DFT results

| formula | space group | functional | average atomic basin volume of rhodium from Bader analysis [Å³] | average atomic basin volume of copper from Bader analysis [Å³] | average atomic basin volume of bismuth from Bader analysis [Å³] |
|---|---|---|---|---|---|
| Rh$_{2}$CuBi | No. 225 | r2SCAN | 16.6 | 11.8 | 17.6 |